Calculated properties

A surface W atom (bonded to 10 W, and to Ti of the adsorbate; level with the adsorbate-free surface's top heavy atom; one of 2 alike) beside the adsorbed product of the step Ti(NMe2)3* → Ti(NMe2)2* + NMe2* (earlier: Ti(NMe2)4 dissociates at its bond to NMe2) on pristine W(110) (adsorbed at a surface density of 0.88 × 10¹⁴ per cm²) was studied in PBEsol ΔSCF on r²SCAN+rVV10 geometries (remark: its lab check passed, but had no case like this; the product may have lower forms), where its core-level W 4f7/2 binding energy (from the Fermi level, calibrated to one measured line) equals 30.85 eV and its core-level W 4f7/2 binding-energy shift (relative to the substrate's own line) equals -0.54 eV.